crystal, symmetry, case, theory, remark, result
hydroxylated bixbyite Y₂O₃(111) with 3.1 bridging OH/nm², -, "reaction O-H* + TiCl4 → O-TiCl3* + HCl (first ligand exchange), 1.94 nm² surface cell", ωB97M-V//r2SCAN+rVV10, not checked against measurements; other bonds change too, "overall reaction energy, from separated reactants to separated products -2.18 eV; desorption energy of the gas-phase product 0.28 eV"
orthorhombic Hf0.5Zr0.5O2 between TiN(111) electrodes with 5.6 more O per nm², -, N atom (bonded to 6 Ti at 2.05 to 2.14 Å; 3.0 Å from the defect's centre; 1.1 Å into the electrode from the electrode's outer plane that the polarization points towards) at C on N's site (1.1 Å into the electrode from the electrode's outer plane that the polarization points towards) in a stack, DFT (r2SCAN), one small model of the interface; the oxide has a head-to-head domain wall, N Bader charge (ground state) -1.86 e
m-HfO₂, -, "In atom occupying a Hf lattice site neighboring a Si atom occupying a Hf lattice site, q = -1", DFT (r2SCAN), -, "mean Bader charge per atom for 2 O atoms lying 1.3 Å from the defect center -1.47 e; O Bader charge (one atom, 2.4 Å from the defect center) -1.50 e; O Bader charge (one atom, 2.5 Å from the defect center) -1.34 e; O Bader charge (one atom, 2.6 Å from the defect center) -1.28 e; O Bader charge (one atom, 2.9 Å from the defect center) -1.35 e; O Bader charge (one atom, 3.0 Å from the defect center) -1.51 e"
Ni1 Si2, Fm3̄m, "random distribution of Cl on the Si sublattice, defect-to-lattice-site ratio 2.9:100, corresponding to 4% of the silicon positions", DFT-PBEsol, many defects may have changed form on relaxing, shortest Cl–Cl distance 2.79 angstrom; d_min(Cl–Ni) 2.18 angstrom; d_min(Cl–Si) 2.10 angstrom; shortest Ni–Ni distance 3.53 angstrom; d_min(Ni–Si) 2.20 angstrom; shortest Si–Si distance 2.47 angstrom